First-principles data

[r2SCAN] Ca5Si2Sb in I4/mcm, tetragonal: volume per atom = 27.8 Å3/atom
[r2SCAN] low-temperature lithium arsenate(1 1 0) surface: surface energy γ = 0.55 J m-2
[r2SCAN] La4IrHg in F-43m, cubic: calculated band gap = 0.00 eV
[PBE0] Ca2HfO4 in Pbca, orthorhombic: calculated band gap = 6.84 eV
[r2SCANh] Tl3NbO4 in P63 (remark: without LO-TO splitting): highest-frequency Γ mode without LO–TO splitting = 825 cm^-1
[HSE06] thallium metavanadate (TlVO3) in Pbcm, orthorhombic: calculated direct gap E_g^dir = 4.44 eV, ρ = 5.73 g cm⁻³, signed distance to the hull of all other phases (positive above) = -6 meV atom⁻¹ [measured: density 6.09 g/cm³ (290 K)]
[r2SCAN] Ta4Ru in I4/m, (210) surface: work function Φ = 4.46 eV
[the Bethe-Salpeter equation for an X-ray absorption spectrum (on r2SCAN's bands)] Tl2TiO3 in Pnma, orthorhombic (remark: at one of O's 3 sites): BSE absorption cross-section at the first O K-edge peak = 2.28 Mb